{"formula": "Si(001)-(2×1):H surface (termination intact outside the sites involved)", "case": "band of the umbrella of CH3 bonded to Ge (one mode per cell) at the reacting site after the step SiH3CH3(g) → SiH3* + CH3* (at neighbouring atoms of two dimers in one row (bare Ge and bare Ge)), 2.4 nm² cell", "xc": "DFT-PBEsol", "remark": "not checked against measurements; the product may have lower forms; rough, from few k-points", "IR intensity per cell summed over both in-plane directions [km/mol]": 6.4}
{"formula": "AlN(10-10) with 1 ML NH2 atop surface Al and 1 ML H atop surface N (one per site)", "case": "band of the wag of NH2 bonded to Al (3 modes per cell) at the reacting site after the step N-H* + MoO2Cl2 → N-MoO2Cl* + HCl, 0.9 nm² cell", "xc": "DFT-PBEsol", "remark": "not checked against measurements; the product may have lower forms; less sure, as it couples to atoms that were held; rough, from few k-points", "IR intensity per cell summed over both in-plane directions [km/mol]": 540}
{"formula": "H-passivated Ge(100)-2×1 surface made up of H–Ge–Ge–H dimers", "case": "band of the symmetric Hf-Cl stretch of Cl bonded to Hf (one mode per cell) at the reacting site after the step Ge-H* + HfCl4 → Ge-HfCl3* + HCl, 1.3 nm² cell", "xc": "DFT-PBEsol", "remark": "not checked against measurements; the product may have lower forms; rough, from few k-points", "IR intensity per cell summed over both in-plane directions [km/mol]": 14}
{"formula": "alpha-cristobalite SiO2 (101) surface carrying 4.9 × 10¹⁴ single silanols/cm²", "case": "band of the symmetric C-H stretch of CH3 bonded to N (4 modes per cell) at the reacting site after the step O-H* + HfCp(NMe2)3 → O-Hf(C5H5)(NMe2)2* + HNMe2, 1.6 nm² cell", "xc": "DFT-PBEsol", "remark": "not checked against measurements; the product may have lower forms", "infrared intensity per cell for polarization perpendicular to the surface [km/mol]": 40}
{"formula": "hydroxylated monoclinic HfO2(-111), with 2.3 terminal OH and 2.3 bridging OH per nm²", "case": "band of the bend of OH bonded to two Hf (the highest in wavenumber of 5 such; one mode per cell) at the reacting site before the step O-H* + O-HfCl3* → (O)2HfCl2* + HCl (earlier: HfCl4 binds at O-H and loses Cl as HCl), 1.3 nm² cell", "xc": "r2SCAN+rVV10", "remark": "not checked against measurements", "infrared intensity per cell for polarization perpendicular to the surface [km/mol]": 0.9}
{"formula": "dimerized 2×1 (100) surface of Si0.5Ge0.5 with one hydrogen atom chemisorbed on each dimer atom", "case": "band of the Ge-H stretch of GeH bonded to three Si (mixed with the Ge-H stretch of GeH bonded to Ge and two Si; one mode per cell), 1.2 nm² cell", "xc": "r2SCAN+rVV10", "remark": "not checked against measurements; this method's intensities are noisy on Si and Ge, and weak ones by twofold or more; one random arrangement of the alloy", "infrared intensity per cell for polarization perpendicular to the surface [km/mol]": 72}
{"formula": "β-Si3N4(0001) with NH2 and NH coverages of 6.0 and 6.0 nm⁻²", "case": "band of the antisymmetric N-H stretch of hydrogen-bonded NH2 bonded to Si (the higher in wavenumber of 2 such; one mode per cell) at the reacting site after the step N-MoF5* + N2H4 → N-MoF4(NHNH2)* + HF (earlier: MoF6 binds at N-H and loses F as HF; one surface proton had also moved), 1.5 nm² cell", "xc": "rev-vdW-DF2", "remark": "not checked against measurements; the product may have lower forms", "infrared intensity per cell for polarization perpendicular to the surface [km/mol]": 4.0}
{"formula": "bare Ru(0001)", "case": "band of the antisymmetric deformation of CH3 bonded to three Ru (the lower in wavenumber of 2 such; one mode per cell) at the reacting site before the step Me* + H* → CH4 (earlier: CH4 dissociates at a bond to H), 1.0 nm² cell", "xc": "r2SCAN+rVV10", "remark": "not checked against measurements", "infrared intensity per cell for polarization perpendicular to the surface [km/mol]": 0.1}
{"formula": "hydroxyl-terminated α-Al2O3(0001) (15.3 μ-OH/nm²)", "case": "band of the bend of OH bonded to two Al (the 3rd highest in wavenumber of 5 such; 4 modes per cell) at the reacting site after the step O-H* + MoCl5 → O-MoCl4* + HCl, 1.4 nm² cell", "xc": "rev-vdW-DF2", "remark": "not checked against measurements; the product may have lower forms", "infrared intensity per cell for polarization perpendicular to the surface [km/mol]": 70}